First-principles data

hafnon (HfSiO<sub>4</sub>), Sb on the Hf site, total magnetic moment 0 μB for q = +1 and 1 μB for q = 0 by r²SCAN + one-dimensional multiphonon theory with HSE06 coupling (remark: one charge is never the lowest (negative U); other routes probably dominate; such values missed their lab check badly, and real capture can be far faster) → hole capture cross section by direct multiphonon emission at 300 K for the defect in charge state 0 5.6e-22 cm²
ZrN (Fm-3m), In migration by the vacancy mechanism, on N's site, paired with a vacancy of N by r2SCAN (remark: not checked against measurements; activation energies built on it missed their lab check) → activation energy for migration in three dimensions 3.18 eV, E<sub>saddle</sub>,max (solute hops) − E<sub>min</sub> (solute–vacancy pair) 2.27 eV
InSb (F-43m) with N on 6.25% of the Sb sites (9.0×10²⁰ cm⁻³), periodic array of neutral dopants, at the undoped r2SCAN+rVV10 lattice, no spin-orbit coupling by r2SCAN (remark: not checked against measurements; the doped cell's gap is inverted; the doped cell is a semimetal) → host-core-aligned shift of the valence band maximum (VBM) with doping -0.081 eV, unfolded weight at the valence band edge E<sub>v</sub> 85 %, percentage contribution of nitrogen to the valence band maximum (VBM) 2.2 %, CBM energy of the doped crystal relative to the pristine CBM, after alignment at the host cores -0.793 eV, spectral weight retained by the conduction band edge 68 %, N-projected weight of the conduction-band edge 4.2 %
B1 MgO, O vacancy neighboring Sc on the Mg site, charge 0, spin 1/2, about C2v symmetry, nucleus: O with 5 Mg at 2.03 to 2.14 Å and 1 Sc at 2.21 Å, 2.21 Å from the atom with the most spin, mean of 2 alike by r²SCAN on HSE06 geometries → C<sub>Q</sub>(¹⁷O) -0.74 MHz, net unpaired spin inside the atomic Voronoi polyhedron 0.047 electrons
α-cristobalite SiO<sub>2</sub>(101) surface with 4.9 single silanol groups per nm², loss peak (mostly the O-H stretch of hydrogen-bonded OH bonded to Si) in the infrared difference spectrum (after less before, reacting groups only, field normal to the surface, 20 cm-1 line width) of the step Zr-O-H* + Hf(NMe2)4 → Zr-O-Hf(NMe2)3* + HNMe2 (earlier: ZrCl4 binds at O-H and loses Cl as HCl, then H2O replaces the grafted group's Cl with OH, releasing HCl (three times)), A<sub>cell</sub> = 1.6 nm² by r²SCAN+rVV10 (remark: such values missed their lab check in r2SCAN+rVV10; the product may have lower forms) → harmonic frequency ω 3368 1/cm
a single Mg adatom on θ-TaN(0001), with a full layer of NH in the places of the next N by r²SCAN+rVV10 (remark: this method missed its lab check on metal adatoms; the program warned about an electronic state; the slab's magnetism may be an artefact; an idealized termination) → ΔE<sub>ads</sub> from the free atom (negative = exothermic) -2.036 eV
InSb-I, Bi on the Sb site by DD-RSH-CAM (remark: this method missed its lab check) → only stable charge state 0.00 e
CH<sub>2</sub>N on Si-terminated Mo<sub>3</sub>Si(110) with 17.7 preadsorbed Si atoms per nm², lateral cell area: 1.35 nm² by rev-vdW-DF2 (remark: the surface itself rearranges; the layer rearranges into a higher form than its reference, and a lower one may exist; the search may have missed a lower arrangement of the layer) → total net Bader charge summed over the adsorbate atoms -2.07 e, change in surface work function after adsorption -0.20 eV, maximum harmonic vibrational wavenumber of the adsorbate 2954 1/cm
hexagonal GaN, Sn on the Ga site neighboring Fe on the Ga site, charge +1, spin 5/2, about Cs symmetry, nucleus: Ga with 4 N at 1.92 to 1.97 Å, 3.23 Å from the atom with the most spin, mean of 2 alike by HSE06 (remark: the isotropic part lacks core polarization) → A<sub>iso</sub>(⁶⁹Ga) 6.98 MHz, ⁶⁹Ga anisotropic hyperfine parameter b (A∥ = a + 2b) 1.07 MHz
reaction Si2H6* + Cl* → SiH3SiH2* + HCl* on Si-terminated MnP-type RhSi(011) (axes b < a < c) precovered with 8.8 Cl per nm², lateral cell area: 1.58 nm² by harmonic transition-state theory on r²SCAN+rVV10//rev-vdW-DF2 (remark: the same calculation in rev-vdW-DF2 missed its lab check on clean surfaces' barriers; an adsorbed state may be short-lived; DFT didn't follow the whole path) → base-10 logarithm of the per-site reverse rate constant in s⁻¹ at 300 °C and unit coverages 3.6
LiAl (Fd-3m), reconfigured defect derived from O substituting for Al by RPBE + defect scattering theory (remark: not checked against measurements; may not be converged with the cell's size; a host atom left its site as it relaxed; probably only metastable against splitting into two defects) → dilute-limit defect resistivity per at.% 98.7 μΩ cm per at.%
a-CaMgSi<sub>2</sub>O<sub>6</sub>, one N2 molecule, at one cell's bottleneck, in a ring of 2 Mg, 4 Si and 6 O atoms, centred 1.74 Å from the nearest atom of the undisturbed glass, closest contact N to Mg 2.38 Å by rev-vdW-DF2 on r²SCAN+rVV10 geometries (remark: not checked against measurements; a learned potential made the glass; bonds of the glass change) → E<sub>a</sub> for permeation (highest transition state on the easiest route through the glass vs. the free gas) 2.07 eV, E<sub>TS</sub> − E<sub>min</sub> for diffusion (TS: highest point of the easiest path through the glass, min: lowest-energy site) 1.81 eV
fluorinated α-Al<sub>2</sub>O<sub>3</sub>(0001) with 15.3 F/nm², reaction Al* + 3 F* + 3 CH3SH(g) → Al vacancy + Al(SCH3)3(g) + 3 HF(g) at a top Al atom (originally bonded to 3 O and 3 F), A = 1.37 nm² per surface cell by HSE06-D3(BJ)//r²SCAN+rVV10 (remark: r2SCAN+rVV10 missed its lab check on which materials etch) → energy of the overall reaction per atom removed 6.55 eV
Mo (Im-3m), randomly placed Ta atoms on Mo sites, 6.0 per 100 lattice sites by PBEsol → root mean square deviation (RMSD) of atomic positions from the lattice sites 0.02 Å, largest eigenvalue of the strain tensor relative to the volume-matched perfect crystal, in any cell, accurate to within 2 points 0.1 %
layered hexagonal (held flat) AlN with Mg on 12.5% of the cation sites and Hf on 12.5% of the cation sites, with the dopants filling adjacent basal planes in turn, fully relaxed Al<sub>36</sub>Mg<sub>6</sub>Hf<sub>6</sub>N<sub>48</sub> supercell by r²SCAN+rVV10 (remark: not checked against measurements) → relative energy with respect to the wurtzite phase 158.1 meV per formula unit
amorphous In-Ga-Zn-O (In:Ga:Zn = 1:2:1), O atom (bonded to 2 In, 1 Ga and 1 Zn; to 2 In and 1 Ga without the defect; 3.59 Å from the defect) at an O vacancy holding two H (charge +2; as one H on metal and a hydroxyl; the missing O was bonded to 2 Ga and 1 Zn; nearest metals Ga at 1.7 Å, Zn at 2.1 Å, Ga at 2.9 Å, Ga at 3.1 Å and Zn at 3.3 Å) by HSE06 on r²SCAN geometries (remark: such values missed their lab check; a learned potential made the glass; includes a lasting rearrangement of the glass) → electric quadrupole coupling constant C_Q of the O-17 nucleus 2.59 MHz
MoP (P-6m2), vacancy-mediated Be diffusion, on the P sublattice, in a pair with one P vacancy by r2SCAN (remark: this method missed its lab check) → diffusion activation energy at constant vacancy concentration 2.13 eV
N-doped Σ3 (112)[1-10] symmetric tilt grain boundary in bcc Ta, lowest-energy site, one solute atom per 0.80 nm² by r2SCAN → shortest N-Ta distance from the solute 2.05 Å, Bader charge on the N solute atom -1.84 e, V<sub>Vor</sub>(N solute) 10.0 Å³
loss of H⁺ from [Ba(C<sub>2</sub>HO<sub>4</sub>)(H<sub>2</sub>O)<sub>7</sub>]⁺ with uptake of H<sub>2</sub>O, giving neutral [Ba(C<sub>2</sub>O<sub>4</sub>)(H<sub>2</sub>O)<sub>8</sub>] in aqueous solution, ligand, in any protonation state: oxalate by ωB97M-V/SMD//B3LYP-D4 with 12 explicit outer waters (remark: this method missed its lab check; the method's mean absolute error on like measurements is 1.6 log units) → pK_a at 25 °C 4.1, standard molar Gibbs energy of reaction at 25 °C 23.3 kJ/mol
decomposition of surface-bound CH<sub>2</sub>CH<sub>2</sub>I to surface-bound CH<sub>2</sub>CHI and hydrogen adatom on Pt(111) by RPBE//rev-vdW-DF2 → energy barrier for the surface reaction from the adsorbed initial state 1.14 eV
amorphous In-Ga-Zn oxide (In:Ga:Zn = 1:1:2), Zn atom (bonded to 4 O; 2.80 Å from the defect) at interstitial H (charge +1; as a hydroxyl; nearest metals Zn at 2.4 Å, Zn at 2.4 Å, Zn at 2.5 Å, In at 2.7 Å and Zn at 2.8 Å) by r2SCAN (remark: not checked against measurements; a learned potential made the glass; includes a lasting rearrangement of the glass; without the cell's charged background, about 0.2 eV higher per unit of positive charge; with the core hole its sign may differ) → initial-state ΔBE(Zn 1s) vs. the Zn mean in the defect-free film -0.30 eV, initial-state chemical shift of the Zn 1s XPS binding energy from the same atom's defect-free value 0.10 eV
gaseous LaEt3, name: triethyllanthanum by G0W0@ωB97X-D3(BJ)//ωB97X-D3(BJ) (remark: not checked against measurements) → binding energy of the occupied level numbered 1 from the HOMO, degenerate sets counted once 7.5 eV, binding energy of the occupied level numbered 2 from the HOMO, degenerate sets counted once 7.8 eV, binding energy of the occupied level numbered 3 from the HOMO, degenerate sets counted once 12.0 eV, binding energy of the occupied level numbered 4 from the HOMO, degenerate sets counted once 12.7 eV, binding energy of the occupied level numbered 5 from the HOMO, degenerate sets counted once 14.2 eV, binding energy of the occupied level numbered 6 from the HOMO, degenerate sets counted once 15.0 eV
p(2×2)-reconstructed clean Si(100) with buckled dimers, one impact of a neutral 75 eV Ar atom, incident along the surface normal, impact point 0.1 Å from the centre of the widest gap among the topmost atoms, path 2.00 Å from Si at 1.4 Å below the top and 0.10 Å from Si at 2.7 Å below the top, substrate at 0 K, depths relative to the highest host atom, positive downward by r²SCAN molecular dynamics (remark: the slab is thin for this impact; one trajectory, not a mean) → projectile depth d(t = 0.7 fs) -2.17 Å, projectile depth d(t = 4.1 fs) -1.52 Å, projectile depth d(t = 7.5 fs) -0.87 Å, projectile depth d(t = 10.9 fs) -0.22 Å, projectile depth d(t = 14.4 fs) 0.43 Å, projectile depth d(t = 18 fs) 1.07 Å
isolated slab with 6 metal-atom layers built from bulk ferroelectric Pca21 Hf<sub>0.5</sub>Zr<sub>0.5</sub>O<sub>2</sub> in the (111) orientation, polar axis c, Hf and Zr in alternate planes, with 1 × (OH⁻ added on the positive face and H⁺ added on the negative face), doped with 1 La for Hf and 1 interstitial H per 45 Å² cell, dopants in the outermost cation layer at the polarization's negative face by LDA on r²SCAN+rVV10 geometries (remark: not checked against measurements; sensitive to the arrangement of H) → vacuum-level step change ΔΔE_vac (doped minus undoped, positive minus negative side of the polarisation) 0.98 eV
the reaction MoF3* → MoF2* + F* on Si-terminated hexagonal MoSi2(10-11) by RPBE//rev-vdW-DF2 (remark: the surface itself rearranges; a bond is so stretched that an adsorbate may be little more than its pieces; the saddle has no imaginary mode on a rigid slab; the path may not begin at the reactant's pose) → energy barrier for the surface reaction from the adsorbed initial state 0.12 eV
amorphous HfO2 with 6.7 F per nm², C atom (bonded to 3 H and C; 0.6 Å above the adsorbate-free surface's top heavy atom; one of 2 alike) of intact adsorbed AlEt3, coverage 0.84 per nm² by PBEsol ΔSCF on r²SCAN+rVV10 geometries (remark: not checked against measurements; one small patch, and a learned potential made the glass; the surface is metastable, as it has a lower form) → carbon 1s core-electron binding energy shift (ΔCEBE) relative to the C site bonded to 3 H and one C in gaseous Al(C2H5)3 -0.49 eV
B segregant at the N-terminated Ir(111)/WC-type TaN(0001) coincidence interface, one solute atom per 1.02 nm², with TaN strained 2.7% and 2.7% to fit a 16:13 surface-cell match at 13.9° rotation by r2SCAN (remark: not checked against measurements; an idealized interface, with no sites tried inside the TaN) → segregation energy from interstitial solution in bulk iridium to the energetically most favourable site (negative if bound) -1.89 eV
N<sub>2</sub>O* → NO* + N* on acac-precovered Ir(111) (3.1 acac/nm²), 1.61 nm² cell, acac: acetylacetonate by harmonic transition-state theory on RPBE//rev-vdW-DF2 (remark: the layer has a lower arrangement that the search missed; the barrier may be far too high, as the path may not begin at the reactant's lowest pose; the search may have missed a lower arrangement of the layer) → base-10 logarithm of the reaction probability per incident gas molecule at 300 °C, if not blocked by the layer -15.5
Mo–N bond cleavage in MoO<sub>2</sub>(OH)-NHMoO<sub>2</sub>OH (a cluster model of an oxidized molybdenum nitride surface) by HF<sub>2</sub>⁻ in aqueous solution, extra explicit waters: 3, etchant: 1 M, path: new group binds to the metal first by PBE0-D3(BJ)/SMD//B3LYP-D4 (remark: this method missed its lab check; includes the metal's uptake of water; the metal may hold too few waters; forms with a further bridge, which can be much lower, were left out) → Gibbs free energy of the reactant complex relative to the separated reactants at 25 °C -23.5 kJ/mol, G(TS1) − G(separated reactants) for Mo–F formation at 25 °C 2.2 kJ/mol, Gibbs energy with respect to the infinitely separated reactants of the intermediate with the bond intact and a new group other than water coordinated to the metal at 25 °C -20.1 kJ/mol, free energy of the second transition state (Mo–N bond breaking) relative to the isolated reactants at 25 °C -23.7 kJ/mol, Gibbs energy ΔG of the post-reactive complex relative to the reactants at infinite separation (25 °C) -87.5 kJ/mol
amorphous In-Ga-Zn-O (In:Ga:Zn = 1:3:2), Ga atom (neighbours O at 1.80, 1.85, 1.98 and 2.07 Å; nearest metal Ga at 2.73 Å; 4.94 Å from the defect) at an O vacancy (charge +1; the missing O was bonded to 3 Ga; nearest metals Ga at 2.1 Å, Ga at 2.5 Å, Ga at 2.6 Å, Zn at 2.7 Å and Ga at 3.5 Å) by LAK on r²SCAN geometries (remark: not checked against measurements; a learned potential made the glass; the isotropic part lacks core polarization; this form is never the stable one in HSE06) → ⁶⁹Ga isotropic HFC constant 446 MHz, smallest-magnitude ⁶⁹Ga A-tensor principal value 403 MHz, ⁶⁹Ga hyperfine tensor eigenvalue of second-largest magnitude 405 MHz, largest-magnitude principal value of the ⁶⁹Ga hyperfine tensor 530 MHz
PtAl2 (Fm-3m), C trapped at a vacancy of Pt, C next to 8 Al by r²SCAN+rVV10 on rescaled r²SCAN geometries (remark: not checked against measurements; the lowest interstitial has a host atom off its site, which may take a high barrier to reach; in the undisturbed crystal it would dissolve less, bind to vacancies more strongly and perhaps move faster) → interstitial C–vacancy binding energy without zero-point correction (positive = attractive) 2.24 eV, C–vacancy binding energy (relative to interstitial C, positive for attraction, with r2SCAN ZPE correction) 2.28 eV
amorphous indium zinc oxide with an atomic In:Zn ratio of 2:1, O atom (bonded to 2 In and 2 Zn; 3.59 Å from the defect) at an O vacancy (charge +2; the missing O was bonded to 3 In and 1 Zn; nearest metals In at 2.3 Å, In at 2.5 Å, In at 2.6 Å, In at 2.8 Å and Zn at 2.9 Å) by r2SCAN (remark: not checked against measurements; a learned potential made the glass; includes a lasting rearrangement of the glass; without the cell's charged background, about 0.2 eV higher per unit of positive charge; with the core hole its sign may differ) → initial-state ΔBE(O 1s) vs. the O mean in the defect-free film 0.00 eV, initial-state chemical shift of the O 1s XPS binding energy from the same atom's defect-free value -0.52 eV